Calculated properties

According to LDA, rhombohedral NaTiFeBiO6 in R3, #146 (remark: doubtful: it includes the strain energy of another functional's geometry) has an alloy formation enthalpy from the R3 parent compounds NaFe2BiO6 and NaTi2BiO6 of 44.60 meV atom⁻¹.